Simulation summary

Ba2Zn (I4/mmm) was studied in isotropic Eliashberg theory in r²SCAN, where its superconducting critical temperature T_c from the isotropic Eliashberg equations equals 0.5 K.
Sr3Nb2O8 (R-3m) was studied in hybrid DFT (HSE06), where its heat of formation equals -2.97 eV/atom.
CrRu3 (P63/mmc) was studied in DFT (r2SCAN), where its heat of formation equals 0.04 eV/atom.
ErNiSi3 (Cmmm) was studied in DFT (r2SCAN), where its K_0 equals 133 GPa.
Within DFT (r2SCAN), MnIr2Al4 (R-3m) is found to have a shear elastic modulus of 86 GPa and a modulus of elasticity in tension of 220 GPa.
Within revTPSS, CaFe2Si2 (I4/mmm) is found to have a D_calc of 4.64 g/cc and a total DOS at the Fermi energy of 0.72 per eV per atom.
CaCuGa4 (Cmcm) was studied in DFT (r2SCAN), where its heat of formation equals -0.33 eV/atom.
scheelite-type AgReO4 (101) was studied in DFT (r2SCAN), where its surface formation energy equals 0.26 J m⁻².
Within Boltzmann equation in the hybrid HSE06, Ge(TeO3)2 (P21/c) is found to have a HSE06 BTE fraction of phonon thermal conductivity arising from intermode tunneling at room temperature of 3.05 %, an anisotropy factor κ_lat(max)/κ_lat(min) at room temperature from the BTE with the HSE06 hybrid functional of 2.47, a lowest directional lattice thermal conductivity at room temperature from the Boltzmann transport equation with HSE06 of 4.33 W/(m K), a HSE06-BTE average phonon linewidth normalized by frequency at room temperature of 1.37 % and an average lattice thermal conductivity at room temperature (HSE06) of 6.98 W/(m K).
Within hybrid DFT (HSE06), Co3(C2O4)(SeO3)2 (C2/m) is found to have a computed E_gap of 3.31 eV.
Within Boltzmann equation in the hybrid HSE06, Sc4C3 (I-43d) (temperature: 300) is found to have a HSE06-BTE ⟨κ_l⟩ at room temperature of 11.76 W/(m K), a lowest directional lattice thermal conductivity at room temperature from the Boltzmann transport equation with HSE06 of 11.76 W/(m K), an anisotropy factor κ_lat(max)/κ_lat(min) at room temperature from the BTE with the HSE06 hybrid functional of 1.00 and a HSE06-BTE average phonon linewidth normalized by frequency at room temperature of 0.97 %.
Fe9ZnGe2 (I4/mmm) was studied in DFT (r2SCAN), where its D_calc equals 8.16 g/cc, its E_compound − E_competing phases equals 51 meV/atom, its crystal binding energy relative to isolated atoms equals 4.28 eV/atom and its total DOS at the Fermi energy equals 0.50 per eV per atom.